Simulation summary

Task: estimate the HSE06 result for Al2Se3S2 (Cm).
Answer: ρ 3.500 g/cm³, mean nearest-neighbour distance 2.331 Å, lattice parameter along the a axis 10.38 Å, lattice parameter b 6.224 Å, c-axis length 7.316 Å and interaxial angle β in the conventional cell 134.6 degrees

Q: What does r2SCAN give for TiPd3SiGe (P-6m2)?
A: The ρ is 8.717 g/cm³, the mean nearest-neighbour distance is 2.575 Å, the lattice parameter along the a axis is 4.356 Å, the c-axis length is 5.422 Å and the average distance from the Pd site to the atoms in its nearest-neighbour shell is 2.809 Å.

Task: estimate the PBEsol result for In2Au4SbP (I4/mmm).
Answer: ρ 11.57 g/cm³, mean nearest-neighbour distance 2.680 Å, lattice parameter along the a axis 5.505 Å, c-axis length 11.09 Å and avg. NN distance at the P site (6 neighbors) 2.686 Å

Task: estimate the r²SCAN+D3(BJ) result for SeS2 (Pa-3).
Answer: ρ 4.049 g/cm³, mean nearest-neighbour distance 2.522 Å, lattice parameter along the a axis 6.169 Å and closest interatomic contact involving selenium 2.522 Å

Q: What does PBEsol give for AuAg2Bi4 (C2/m)?
A: The ρ is 11.64 g/cm³, the mean nearest-neighbour distance is 2.921 Å, the lattice parameter along the a axis is 13.66 Å, the lattice parameter b is 4.511 Å, the c-axis length is 6.290 Å and the interaxial angle β in the conventional cell is 113.2 degrees.

Q: What does PBEsol give for Li2RaPbSe4 (I-42m)?
A: The ρ is 5.689 g/cm³, the mean nearest-neighbour distance is 2.724 Å, the lattice parameter along the a axis is 7.180 Å, the c-axis length is 8.641 Å and the avg. NN distance at the Pb site (4 neighbors) is 2.634 Å.

Q: What does r2SCAN give for IrNi2Cu2 (Imm2)?
A: The ρ is 12.26 g/cm³, the mean nearest-neighbour distance is 2.478 Å, the lattice parameter along the a axis is 2.595 Å, the lattice parameter b is 3.594 Å, the c-axis length is 12.69 Å and the avg. NN distance at the Ir site (12 neighbors) is 2.579 Å.

Q: What does HSE06 give for Co4Sb4SeS3 (R3)?
A: The ρ is 7.453 g/cm³, the mean nearest-neighbour distance is 2.393 Å, the lattice parameter along the a axis is 8.286 Å, the c-axis length is 10.10 Å and the avg. NN distance at the Co site (6 neighbors) is 2.430 Å.

Task: estimate the r2SCAN result for CaSnBi2O8 (Immm).
Answer: ρ 7.007 g/cm³, mean nearest-neighbour distance 2.089 Å, lattice parameter along the a axis 7.016 Å, lattice parameter b 7.118 Å and c-axis length 13.38 Å

Task: estimate the r2SCAN result for PbAg2SnS4 (Imma).
Answer: ρ 6.588 g/cm³, mean nearest-neighbour distance 2.720 Å, lattice parameter along the a axis 7.721 Å, lattice parameter b 7.902 Å, c-axis length 11.07 Å and closest interatomic contact involving lead 2.849 Å

Task: estimate the HSE06 result for aluminum oxide (Al2O3) (Pnma) (remark: doubtful: a label or description may not fit the structure that was computed).
Answer: ρ 3.022 g/cm³ and c-axis length 14.95 Å
Experimentally, Al2O3 (α (corundum), R-3c) has a density of 3.97 g/cm³ (298 K).

Task: estimate the r2SCAN result for Ru4PtNi (Cm) (Cm order with 38% unlike pairs).
Answer: ρ 13.62 g/cm³, mean nearest-neighbour distance 2.590 Å, lattice parameter along the a axis 10.81 Å, lattice parameter b 8.522 Å, c-axis length 7.095 Å and interaxial angle β in the conventional cell 100.9 degrees

Q: What does PBEsol give for ReAu3Cu (C2/c) (under biaxial strain of -3% in the (100) plane) (remark: doubtful: the cells may differ in a second way, such as a distortion that only some of them made, so their differences needn't come from the stated change)?
A: The ρ is 18.30 g/cm³, the distance from copper to the closest atom in its first coordination shell is 2.643 Å, the largest Cu–ligand distance in the first coordination shell is 2.961 Å and the out-of-plane strain ε⊥ for the (100) orientation is 9.290 %.

Task: estimate the PBEsol result for MnPt2Ni8 (C2/m).
Answer: ρ 12.01 g/cm³, mean nearest-neighbour distance 2.465 Å, lattice parameter along the a axis 12.89 Å, lattice parameter b 3.587 Å, c-axis length 5.685 Å and interaxial angle β in the conventional cell 105.8 degrees

Q: What does r2SCAN give for AuIn2AsS2 (I-4m2)?
A: The ρ is 6.124 g/cm³, the mean nearest-neighbour distance is 2.536 Å, the lattice parameter along the a axis is 4.194 Å, the c-axis length is 17.44 Å and the avg. NN distance at the Au site (4 neighbors) is 2.513 Å.

Q: What does PBEsol give for EuAu (Cmcm)?
A: The ρ is 11.30 g/cm³, the mean nearest-neighbour distance is 3.012 Å, the lattice parameter along the a axis is 4.020 Å, the lattice parameter b is 11.10 Å, the c-axis length is 4.597 Å and the avg. NN distance at the Au site (9 neighbors) is 3.085 Å.

Task: estimate the r2SCAN result for InGeBi (Pnma).
Answer: ρ 8.342 g/cm³, mean nearest-neighbour distance 3.017 Å, lattice parameter along the a axis 8.970 Å, lattice parameter b 3.241 Å, c-axis length 10.86 Å and avg. NN distance at the Ge site (10 neighbors) 3.190 Å

Q: What does r²SCAN+rVV10 give for NbW2Te6 (Cm)?
A: The ρ is 8.706 g/cm³, the mean nearest-neighbour distance is 2.733 Å, the lattice parameter along the a axis is 13.98 Å, the lattice parameter b is 3.605 Å, the c-axis length is 10.85 Å and the interaxial angle β in the conventional cell is 121.2 degrees.

Task: estimate the r2SCAN result for Cd4SSe3 (Amm2).
Answer: ρ 5.313 g/cm³, mean nearest-neighbour distance 2.606 Å, lattice parameter along the a axis 4.297 Å, lattice parameter b 8.599 Å, c-axis length 12.16 Å and avg. NN distance at the Cd site (4 neighbors) 2.633 Å

Q: What does HSE06 give for BaSrCaPbSe4 (P-1) (atomic ordering with P-1 symmetry)?
A: The ρ is 5.319 g/cm³, the mean nearest-neighbour distance is 3.068 Å, the lattice parameter along the a axis is 8.847 Å, the lattice parameter b is 8.873 Å and the c-axis length is 11.69 Å.

Q: What does HSE06 give for SnSeTe (I2_12_12_1)?
A: The ρ is 4.818 g/cm³, the mean nearest-neighbour distance is 2.618 Å, the lattice parameter along the a axis is 6.271 Å, the lattice parameter b is 6.619 Å, the c-axis length is 10.80 Å and the avg. NN distance at the Sn site (4 neighbors) is 2.651 Å.

Task: estimate the PBEsol result for CoPt5 (Amm2).
Answer: ρ 19.70 g/cm³, mean nearest-neighbour distance 2.662 Å, lattice parameter along the a axis 4.543 Å, lattice parameter b 2.719 Å, c-axis length 14.11 Å and avg. NN distance at the Pt site (12 neighbors) 2.746 Å

Q: What does r2SCAN give for CsRbF4 (P4/mmm)?
A: The ρ is 4.075 g/cm³ and the mean nearest-neighbour distance is 2.218 Å.

Task: estimate the r2SCAN result for Os4Pd5 (I4/mmm).
Answer: ρ 16.42 g/cm³, mean nearest-neighbour distance 2.627 Å, lattice parameter along the a axis 8.268 Å, c-axis length 3.825 Å and avg. NN distance at the Pd site (12 neighbors) 2.765 Å